Computed values

* zinc blende GaAs, vacancy–nitrogen defect pair (V_Ga–N_As), charge -2, spin 1/2, about C1 symmetry, nucleus: As with 3 Ga at 2.44 to 2.47 Å, with the most spin: r2SCAN on HSE06 geometries ⁷⁵As NQCC 46.0 MHz, Voronoi spin population of the atom 0.282 electrons